Simulation summary

Q: What does DFT-r2SCAN give for RuAl (space group Pm-3m) ([001] shear on (110) at fixed hydrostatic p = 8 GPa, other σij relaxed, σ and ε taken with respect to the unsheared state at p) (remark: run without spin, though a magnetic state lies lower at the highest stress)?
A: The distance between the Ru-Al neighbours that the load stretches most (at 17.5% shear strain) is 2.829 Å.